First-principles data

formula	system	method	remark	result
hydroxylated bixbyite Y2O3(111) (3.1 bridging OH nm⁻²)	reaction O-H* + HfCl4 → O-HfCl3* + HCl (first ligand exchange), 1.94 nm² cell	RPBE//r2SCAN+rVV10	not checked against measurements; other bonds change too	reaction energy (from the separated reactants to the separated products) -0.40 eV; reaction energy (from the separated reactants to the adsorbed products, before desorption) -0.42 eV; desorption energy of the gaseous product 0.01 eV
dried a-SiO2 slab with a free OH coverage of 1.4 nm⁻² and strained Si exposed at the surface	Si atom (in F3Si; bonded to 3 F, and to O of the surface) of reacted SiF4 (split into F3Si (on O) and F (on Si)), coverage 0.69 per nm²	r2SCAN ΔSCF on r2SCAN+rVV10 geometries	its lab check passed, but had no case like this; one small patch, and a learned potential made the glass; the surface is metastable, as it has a lower form; other products may be lower	core-level Si 2p3/2 binding energy (from the vacuum level of the adsorbate-free surface, calibrated to one measured line) 110.54 eV; core-level Si 2p3/2 binding-energy shift (relative to the substrate's own line) 1.73 eV; initial-state part of the Si 2p3/2 shift (relative to the substrate's own line) 0.92 eV; final-state (screening) part of the Si 2p3/2 shift (relative to the substrate's own line) 0.81 eV